Calculated properties

| formula | space group | system | method | remark | result |
|---|---|---|---|---|---|
| MoPt2-type WPt$_2$ | - | - | HISS | - | volume per atom 14.9 A^3/atom |
| ordered Cd$_{0.6}$Hg$_{0.4}$S$_{0.2}$Se$_{0.8}$ | R3m | - | Stillinger-Weber (force field) | - | elastic stiffness constant C$_{44}$ 24.08 GPa; Hill-averaged Poisson ratio 0.287; longitudinal acoustic velocity (polycrystalline average) 3.693 km s⁻¹; isotropic aggregate V$_S$ 2.019 km s⁻¹; Debye characteristic temperature from elastic data 222.7 K |
| HfNbO4 | I4_1md, No. 109 | - | DFT (PBEsol) | - | near-Fermi-level density of states (DOS, window half-width ≈ 0.4 eV) 0.506 states/eV per atom |
| MoV$_4$ | P$\bar{1}$ | - | AM05 | - | near-Fermi-level density of states (DOS, window half-width ≈ 0.4 eV) 1.341 states/eV per atom |
| Cd3Hg2Se5 | I-4m2 | +2% uniaxial strain along [100] | DFT (LDA) | - | E(ε) − E(0) 1.505 meV atom⁻¹; uniaxial tensile stress (negative in compression) 0.884 GPa |
| Hf$_3$TiCN$_3$ | Pm$\bar{3}$m | - | DFT (r2SCAN) | - | volume per atom 11.4 A^3/atom |
| MoPtCu | P$\bar{6}$m2 | - | DFT (r2SCAN) | - | in-plane ρ$_0$ × λ (⊥ c) 17.16 10⁻¹⁶ Ω m²; out-of-plane (c-axis) ρλ product 8.147 10⁻¹⁶ Ω m² |
| ilmenite-type LN | R$\bar{3}$ | biaxial ε$_∥$ = +1%, (11$\bar{2}$0) plane | CHGNet 0.3.0 (machine-learned potential) | - | lowest zone-centre optic mode frequency (negative when imaginary) 139.2 cm⁻¹ |
| Ir2CuPtAl4 | C222 | - | r²SCAN+SOC | - | near-Fermi-level density of states (DOS, window half-width ≈ 0.4 eV) 0.305 states/eV per atom; formation energy referenced to the Cmme phases of IrCuAl$_2$ and IrPtAl$_2$ -28.58 meV atom⁻¹ |
| ordered In$_{0.75}$Al$_{0.25}$P$_{0.5}$As$_{0.5}$ | P3m1 | -3% strain applied along the [1$\bar{1}$00] axis | hybrid DFT (HSE06) | without LO-TO splitting | highest-frequency Γ mode without LO–TO splitting 386 cm⁻¹ |
| RuAl2 | Fddd | +0.75% uniaxial strain along [010] | hybrid DFT (HSE06) | without LO-TO splitting | highest-frequency Γ mode without LO–TO splitting 480 cm⁻¹ |
| ordered Al$_{0.25}$In$_{0.25}$Ga$_{0.5}$P$_{0.75}$As$_{0.25}$ | Cm | - | hybrid DFT (HSE06) | - | calculated density 4.190 g/cm³; average nearest-neighbor distance 2.400 Å; lattice constant a 7.947 Å; b 7.958 Å; lattice parameter c 6.881 Å; interaxial angle β in the conventional cell 125.1 degrees |
| MoCoAl$_2$ | P4/mmm | - | hybrid DFT (HSE06) | not the ground state; doubtful | formation energy per atom -0.04 eV/atom |
| L12 Pt$_3$Sn | Pm$\bar{3}$m | biaxial ε$_∥$ = -0.5%, (111) plane | DFT (PBEsol) | - | near-Fermi-level density of states (DOS, window half-width ≈ 0.2 eV) 0.308 states/eV per atom; mean carrier speed at the Fermi energy 3.131 10⁵ m/s; E(ε) − E(0) 0.874 meV atom⁻¹; direction-averaged in-plane stress σ$_{ip}$ (positive for tension) -1.758 GPa |
| BiGaO$_3$ | Cm | under 3 GPa | r²SCAN+D3(BJ)-ATM | - | volume per atom 12.5 A^3/atom |
| Mg3Mn3Se4Te2 | P3m1 | +3% biaxial strain in the (0001) plane, other dimensions held | DFT (r2SCAN) | not the ground state | total magnetic moment per atom 1.25 Bohr magnetons per atom |